| Crystal | Space group | System | Theory | Volume [Å^3/atom] |
|---|---|---|---|---|
| Cd2InAl3O8 | Cm | +3% biaxial strain in the (001) plane | MACE-MPA-0 (machine-learned potential) | 12.1 |